{"compound": "cadmium zinc indium oxide (CdZn₂In₂O₆)", "space_group": "R3m, #160", "method": "MACE-MPA-0 (machine-learned potential)", "ΔH_f [eV/atom]": -1.51}
{"compound": "CaCo3B", "space_group": "Pm-3m", "method": "DFT-PBEsol", "lowest zone-centre optic mode frequency (negative when imaginary) [cm^-1]": 61.49}
{"compound": "TiNi2", "space_group": "Cmcm", "method": "SevenNet-0 (machine-learned potential)", "volume [A^3/atom]": 12.3}
{"compound": "nickel tin germanide (NiSnGe)", "space_group": "F4̄3m, #216", "method": "DFT-HSE06", "highest zone-center phonon frequency of the computed cell [cm^-1]": 209.9, "NiSn₂–NiGe₂ mixing energy (Fm3̄m endmembers as reference) [meV per atom]": 34.01}